According to r²SCAN+rVV10, Na2UGeSe4 in P2/m has an electron effective mass along [010] of 3.0 m0 and an electron effective mass m_e* along the c direction of 5.5 m0.
At the DFT-r2SCAN level, alpha-Cu3V2O8 in P-1 shows a C45 of -5.3 GPa, a C46 of 5.6 GPa and a C56 of -11.0 GPa.
According to DFT-r2SCAN, UPu4S10 in I4/m has an electron occupation of the 3p subshell per sulfur atom of 4.4 and a sulfur 3p band centre (filled states only, Fermi level at zero) of -2.77 eV.
According to DFT-r2SCAN, Sc4CoZn in C2/c has a maximum ρλ over the transport axes of 40.9 ×10⁻¹⁶ Ω m².